Task: estimate the HSE06 result for double perovskite MoCaBa2O6.
Answer: calculated E_gap 3.46 eV

Task: estimate the HSEsol result for Sn2GeSi in No. 122.
Answer: calculated minimum direct energy gap 0.76 eV, calculated E_g (with SOC) 0.63 eV, mass density 5.17 g/cm^3 and energy relative to competing phases 90 meV/atom

Task: estimate the hybrid HSE06, at 300 K with vibrations result for In4As3P in Pmm2.
Answer: V(300 K) from first-order QHA with HSE06 27.91 Å³ per atom

Q: What does r²SCAN+U give for Mn2CuO6 in No. 162?
A: The calculated E_gap is 0.00 eV.

Task: estimate the r²SCAN result for Sc6TeSe3 in No. 11.
Answer: shear elastic modulus 34 GPa and Young's modulus 87 GPa

Task: estimate the r²SCAN+rVV10 result for Mg2O5S in No. 12.
Answer: ΔE_f -2.32 eV per atom

Task: estimate the r²SCAN+rVV10 result for AgCuZnGeTe4 in I-4.
Answer: bulk modulus 53 GPa

Q: What does r²SCAN give for NiGeAs in No. 31?
A: The net magnetic moment μ is 0.00 μB/atom.

Q: What does HSE06 give for VMgO2 in No. 166?
A: The V/N is 9.6 Å³ per atom.

Q: What does DD-r²SCANH with spin-orbit coupling give for Mg2CdO3 in P-3m1?
A: The calculated E_gap is 4.92 eV.

Q: What does HSE06 give for BiNdO2Cl2 in No. 129 (remark: 4f levels left out)?
A: The calculated E_gap is 3.82 eV.

Q: What does r²SCAN give for Ruddlesden-Popper HfSr2O4 in No. 139?
A: The V/N is 15.2 Å³ per atom.

Task: estimate the r²SCAN+rVV10 result for Ge3As2Se6 in No. 166.
Answer: ΔE_f -0.13 eV per atom

Task: estimate the HSEsol result for Cd2MgO3 in No. 164.
Answer: ΔE_f -1.64 eV per atom

Q: What does r²SCAN give for Au4Pd4Hf in No. 139?
A: The bulk modulus is 169 GPa.

Task: estimate the r²SCAN result for the (011) surface plane of Nb8TlLi3O22 in No. 1 (remark: perhaps lowered by a distortion).
Answer: surface energy γ 0.81 J/m^2